clean (110) surface of NiAl, surface Al atom (bonded to 6 Ni and 3 Al, and to O of the adsorbate; 0.1 Å above the adsorbate-free surface's top heavy atom) beside intact adsorbed COS, areal coverage of 1.08 per square nanometer by PBEsol ΔSCF on r2SCAN+rVV10 geometries (remark: its lab check passed, but had no case like this; at best metastable, as a reacted form is lower) => ΔBE(Al 2p3/2) vs. the substrate peak 0.52 eV
anatase TiO2 with 4 interstitial H and 1 Ti vacancy in 8 formula units, lowest in energy of the arrangements tried, cell shape and volume relaxed, space group P1, parent anatase cell axes with a ≤ b by r2SCAN+rVV10 (remark: not checked against measurements) => unit cell parameter a 3.737 Å, b 3.818 Å, c lattice parameter 9.635 Å, unit-cell volume per formula unit (V/Z) 34.36 Å³, greatest deviation of any interaxial angle from 90° 0.5 °
a-InGaZnO4 (cooling rate 270 K/ps), O atom (bonded to 2 In and 2 Zn at 1.98 to 2.42 Å), quenched structure 4, no defects by DFT (r2SCAN) (remark: such values missed their lab check; a learned potential made the glass) => NQCC C_Q for ¹⁷O 3.88 MHz, EFG asymmetry parameter η 0.51
α-cristobalite SiO2(101) with 4.9 single silanols per nm², C atom (in a molecule with no bond to the surface; bonded to 3 H and C) of intact adsorbed acetic acid, coverage 0.61 per nm² by PBEsol ΔSCF on r2SCAN+rVV10 geometries (remark: not checked against measurements) => C 1s binding energy shift relative to C bonded to 3 H and C in gas-phase AcOH -0.16 eV
gas-phase dissociative electron attachment e⁻ + Ni(dmap) → Ni + dmap⁻, dmap: 1-dimethylamino-2-propoxo by r2SCAN-D4//ωB97X-D3(BJ) (remark: not checked against measurements; the double hybrid and the other functionals disagree; an electronic state is unsure) => thermochemical threshold E_th(0 K) 1.98 eV
CH3C(CH)O adsorbed on Rh(111) by rev-vdW-DF2 => q_Bader(ads) -0.39 e, work function change upon adsorption at one adsorbate per 1.01 nm² -0.76 eV, highest harmonic vibrational frequency of the adsorbate 3058 cm-1
gas-phase reaction Sc(MeCp)3 → Sc(cyclo[C(CH2)CHCHCHCH])(MeCp) + cyclo[C(CH3)CHCH2CHCH] by optB88-vdW//PBE0-D3(BJ) (remark: not checked against measurements) => Δ_rH(298 K) 187.8 kJ mol⁻¹
polar Pca2₁ Hf0.5Zr0.5O2 containing Ca on 3.12% of cation sites together with compensating O-site vacancies on 1.56% of O sites, (001)-oriented film at +1% epitaxial strain, biaxial, one Zr16Hf15CaO63 special quasirandom structure, uniform switching in which polar layers become spacers and vice versa by DFT (PBEsol) (remark: the same calculation in r2SCAN+rVV10 missed its lab check; real films switch at far lower fields) => theoretical intrinsic coercivity from the steepest slope of the polarization-reversal path, forward 24.9 MV/cm, ideal coercive field from the steepest point of the switching energy profile, backward 22.3 MV/cm
In2O3 (bixbyite), (111) surface, no adsorbates, reaction InCl3(THF)* + THF(g) → InCl3(THF)2* at a top In atom (originally bonded to 5 O), cell area 1.78 nm² by r2SCAN+rVV10 (remark: not checked against measurements; a state may be metastable) => energy change on ligand uptake -0.63 eV
the reaction CHNC* → CNC* + H* on Co(0001) by rev-vdW-DF2 (remark: not checked against measurements) => reaction energy relative to isolated adsorbed species, without coadsorbate interactions 0.05 eV
a-InGaZnO (In:Ga:Zn = 2:1:1), O atom (neighbours Zn at 1.90 Å (which has 4 O), In at 2.09 Å (6 O), In at 2.15 Å (7 O)), undefected host, quenched structure no. 2, broadening width 1 eV, energies corrected to reproduce the experimental peak in ZnO by r2SCAN with a full core hole (remark: not checked against measurements; a learned potential made the glass) => cross section at the 1st of 4 maxima in the O K-edge NEXAFS spectrum 0.83 Mb, X-ray absorption cross-section σ at the 2nd of 4 O K-edge peaks 0.85 Mb, O K-edge NEXAFS cross section at the 3rd of 4 maxima 0.37 Mb, peak absorption cross section σ_peak at the oxygen K edge (4th peak out of 4) 0.35 Mb
gas-phase reaction CH3CH2OH → C2H4 + H2O by transition-state theory on PBE0-D3(BJ) with Lindemann falloff (remark: the same calculation in ωB97M-V missed its lab check on main-group rates) => common logarithm of the gas-phase rate coefficient in s⁻¹ at 300 °C, N2 pressure 100 Pa -10.9
bare TiN(100) slab, tricarbonyl(trimethylenemethane)ruthenium adsorbed on a full inhibitor layer of butylamine (bound by BuNH2 → C4H10N* + ½ H2; 5.6 per nm²), at a gas pressure of 10 Pa, in a 1.78 nm² simulation cell by transition-state theory on r2SCAN+rVV10 (remark: not checked against measurements; its electronic state is in doubt; with estimated vibrations) => log10 of the equilibrium site occupancy (fraction of sites) by the intact molecule at 250 °C, neglecting reactions -11.6
bare Ru(0001), C atom (bonded to 3 H and F) of intact adsorbed CH3F, coverage 0.99 per nm² by RPBE ΔSCF on r2SCAN+rVV10 geometries (remark: not checked against measurements) => C 1s CLS (reference: C bonded to 3 H and F in CH3F gas, WF of the adsorbate-free surface added) -2.00 eV
one Kr atom on free-standing graphene with a ten-atom hole (two fused rings) whose 8 rim atoms each carry one H by RPBE-D3(0) on r2SCAN+rVV10 geometries (remark: r2SCAN+rVV10 missed its lab check on the few such cases measured; partly strain, at r2SCAN+rVV10's lattice constant) => energy of the penetration transition state with respect to the free gas 0.11 eV, penetration barrier relative to the physisorption minimum 0.25 eV
the gas-phase reaction CH3CH2CH2CH3 → CH3CH2CH2 + CH3 by ωB97M-V//PBE0-D3(BJ) (remark: not checked against measurements) => Δ_rH(298 K) 374.6 kJ mol⁻¹
biaxially strained H-covered Si(001)-(2×1), ε = +1.5%, reaction BH3(g) + H* → BH2* + H2(g) (exchange with a surface group; the two bonds swap partners) at a surface Si atom, surface supercell of 2.44 nm² by rev-vdW-DF2//r2SCAN+rVV10 (remark: not checked against measurements) => reactant adsorption energy (negative if bound) -0.83 eV, reaction energy with both reactants and products at infinite separation -0.15 eV, reaction energy to the adsorbed product state, referenced to the separated reactants, before desorption -0.14 eV, energy of desorption of the gaseous product -0.01 eV
van der Waals heterostructure of monolayer MoSe2 on polar monolayer Ga2Se3 (α-In2Se3 structure), 2×2 overlayer on a (√3×√3)R30° polar substrate strained to fit, tetrahedral side up, substrate P↑ (toward MoSe2) by HSE06 on r2SCAN+rVV10 geometries (remark: not checked against measurements) => calculated VBM–CBM gap 1.64 eV
hydroxylated m-ZrO2(-111) with 4.5 bridging OH/nm², tetrakis(dimethylamido)zirconium adsorbed on a full inhibitor layer of bis(dimethylamino)dimethylsilane (bound by SiMe2(NMe2)2 + H* → SiC4H12N* + C2H7N; 2.3 per nm²), supercell area of 1.33 nm² by transition-state theory on r2SCAN+rVV10 (remark: not checked against measurements; the reference layer relaxed to a lower form; with estimated vibrations) => lg(k_des/s⁻¹), molecular desorption, T = 150 °C 12.9
BaCuSn2 (Cmcm), DFT-r2SCAN optimised structure, c_0 < a_0 < b_0 by PBEsol + Boltzmann transport with a constant mean free path (remark: the same calculation in r2SCAN missed its lab check; so anisotropic that a polycrystal's value can lie far from the mean) => low-field ordinary Hall constant at 295 K for a field applied along the a direction (positive if hole-like) 3.03 ×10⁻¹⁰ m³/C, low-field Hall coefficient R_0 for H ∥ b at T = 295 K 0.816 ×10⁻¹⁰ m³/C, ordinary Hall coefficient R_0 in the low-field limit (T = 295 K, H ∥ c, negative for electrons) -4.79 ×10⁻¹⁰ m³/C, directionally averaged low-field Hall coefficient R_0 at T = 295 K -0.315 ×10⁻¹⁰ m³/C
gas-phase reaction Al(N(CH3)2)2Br → AlH(N(CH3)2)Br + CH3NCH2 by r2SCAN+rVV10//PBE0-D3(BJ) (remark: not checked against measurements) => Δ_rH(298 K) 172.1 kJ mol⁻¹
bare copper(111), reaction [C4H9S]* + MoO2Cl2 → Cl* + [C4H9S]MoO2Cl at a full inhibitor layer of butanethiol (bound by BuSH → C4H9S* + ½ H2; 6.1 per nm²), less one molecule per cell,, at a gas pressure of 10 Pa, in a 1.48 nm² simulation cell by transition-state theory on r2SCAN+rVV10 (remark: not checked against measurements; with estimated vibrations) => Arrhenius activation energy for desorption of the gaseous product at 400 °C 1.32 eV, log₁₀ of the Arrhenius prefactor for desorption of the gaseous reaction product, in s⁻¹, at 400 °C 18.2, common logarithm of k_des in s⁻¹ for the volatile product at 400 °C 8.3
NH3 on GaN(10-10) with NH2 on all top Ga sites and H on all top N sites, one per site, molecular adsorption, coverage 1.01 nm⁻² by RPBE-D3//r2SCAN+rVV10 (remark: not checked against measurements) => E_ads (negative for stable adsorption) -0.38 eV
oxygen-doped wurtzite AlN (6.25% of the anion sites) with 2.08% compensating cation vacancies, (0001) film, biaxial misfit strain +3%, Al47N45O3 computational cell by DFT (PBEsol) (remark: not checked against measurements) => a lattice parameter 3.207 Å, c-axis lattice constant 4.868 Å